Within DFT-PBE, Mg2CdZn3O6 [P31m] is found to have a speed of sound (shear waves, polycrystal) of 2.829 km/s and an elastic Debye temperature θD of 403.5 K.
ordered Al0.25In0.75N [P-43m, cubic] was studied in optB88-vdW, where its speed of sound (shear waves, polycrystal) equals 3.124 km/s and its elastic Debye temperature θD equals 423.7 K.
Within DFT-PBE, Cd4Te3S [P-43m] is found to have a speed of sound (shear waves, polycrystal) of 1.591 km/s and an elastic Debye temperature θD of 165.1 K.
CuZnCdScS4 [I-4] was studied in PET-OMat-S+D3(BJ) (machine-learned potential), where its speed of sound (shear waves, polycrystal) equals 2.003 km/s and its elastic Debye temperature θD equals 243.6 K.
Within PET-OMat-S+D3(BJ) (machine-learned potential), CdHg5S6 [P31m, trigonal] is found to have a speed of sound (shear waves, polycrystal) of 1.478 km/s and an elastic Debye temperature θD of 167.9 K.
Within PET-OMAD-S (machine-learned potential), Ga2Al5PAs6 [Cm, monoclinic] is found to have a speed of sound (shear waves, polycrystal) of 3.054 km/s and an elastic Debye temperature θD of 358.5 K.
Within SevenNet-l3i5 (machine-learned potential), SnPbGeSiO8 [P2] is found to have a speed of sound (shear waves, polycrystal) of 3.246 km/s and an elastic Debye temperature θD of 487.4 K.
Within DFT-PBE, Mg3ZnSn2O8 [R-3m] is found to have a speed of sound (shear waves, polycrystal) of 3.474 km/s and an elastic Debye temperature θD of 509.0 K.
Sr2PdAu3Ge4 [C222, orthorhombic] was studied in PET-MAD-S 1.6 (machine-learned potential), where its speed of sound (shear waves, polycrystal) equals 1.659 km/s and its elastic Debye temperature θD equals 201.2 K.
HgZn3Te2Se2 [Cm, monoclinic] was studied in PET-MAD-S 1.6 (machine-learned potential), where its speed of sound (shear waves, polycrystal) equals 1.842 km/s and its elastic Debye temperature θD equals 204.0 K.
Within GFN1-xTB (tight binding), ordered AlP0.25As0.75 [Pm, monoclinic] is found to have a speed of sound (shear waves, polycrystal) of 2.952 km/s and an elastic Debye temperature θD of 353.2 K.
Cr3MoFeCoB4 [Pm, monoclinic] was studied in SevenNet-l3i5 (machine-learned potential), where its speed of sound (shear waves, polycrystal) equals 4.178 km/s and its elastic Debye temperature θD equals 661.6 K.
Within PET-OMat-S (machine-learned potential), Fe4MnPdPt2Ni8 [Fmm2, orthorhombic] is found to have a speed of sound (shear waves, polycrystal) of 2.747 km/s and an elastic Debye temperature θD of 395.2 K.
Within PET-OMat-S (machine-learned potential), Ti4Ni3PtSi4 [P-43m, cubic] is found to have a speed of sound (shear waves, polycrystal) of 3.769 km/s and an elastic Debye temperature θD of 504.4 K.
Cd4HgTeSe4 [Cm, monoclinic] was studied in PET-OMat-S+D3(BJ) (machine-learned potential), where its speed of sound (shear waves, polycrystal) equals 1.472 km/s and its elastic Debye temperature θD equals 159.1 K.
Within PET-OMat-S (machine-learned potential), Li6VPO8 [Pm, monoclinic] is found to have a speed of sound (shear waves, polycrystal) of 3.985 km/s and an elastic Debye temperature θD of 602.9 K.